According to HSE06-D3(BJ)//r²SCAN+rVV10, bis(dimethylamino)dimethylsilane adsorbed on Cu2O(100) with 5.6 bridging OH/nm² (model of native copper oxide) (in-plane cell area 1.43 nm²) (remark: not checked against measurements) has a molecular adsorption energy (negative if bound) of -1.10 eV.